Simulation summary

monoclinic BaCO3 in P21/m | r2SCAN | mean distance from Ba to its 12 nearest neighbours 2.912 Å
ZnNiRhCa2 in Imm2, under 3 GPa | r2SCAN (remark: without LO-TO splitting) | highest zone-center phonon frequency 230 cm⁻¹
Nb7Hf2 in C2/m | PBEsol | bulk modulus 160 GPa
infinite-layer SrCuO2 in P4/mmm, +6.75% shear strain between [110] and [001] | r2SCAN | density of states within about 0.2 eV of the Fermi level 0.173 states/eV per atom | mean Fermi velocity 6.938 10⁵ m/s | energy relative to the unstrained cell 10.37 meV/atom | shear stress 3.752 GPa
HgAg2I4 in P-42m | LDA | hole mass (harmonic mean over directions) 0.416 m_e
monoclinic WP2, +1.5% [100] uniaxial strain | r2SCAN | longest distance from P to its first shell of neighbours 2.763 Å | mean transverse strain -0.289 %
ordered Cd3BeSe2.5Te1.5 in P3m1 | r2SCAN0 | computed smallest direct gap 1.874 eV
double perovskite TaAlSr2O6 in Fm-3m | r2SCAN | lowest optical phonon at the zone centre (negative if imaginary) 57.25 cm⁻¹